Simulation summary

orthorhombic NaHgPO4 (space group Cmcm) / r2SCAN meta-GGA / Vzz(Na): -0.63 ×10²¹ V/m² / EFG asymmetry parameter η at the Na site: 0.97 / magnitude of the Na quadrupole coupling constant: 1.59 MHz / highest ν_NQR(Na): 0.913 MHz / Vzz(P): -2.39 ×10²¹ V/m² / EFG asymmetry parameter η at the P site: 0.90
Ca2Pd5Sb2 (space group P4/mmm) / r2SCAN meta-GGA / abs. cross section per particle volume (small sphere in water, 400–700 nm): 24 μm²/μm³ / abs. cross section per particle volume (small sphere in water, 700–1350 nm): 7.6 μm²/μm³
hexagonal zirconium niobium boride ZrNb2B6 (space group P6/mmm) / r2SCAN meta-GGA / worst-axis ρ0λ: 8.73 ×10⁻¹⁶ Ω m²
Sr3CaMg4 (space group P4/mmm) / r2SCAN meta-GGA / enthalpy of formation: -0.1 eV per atom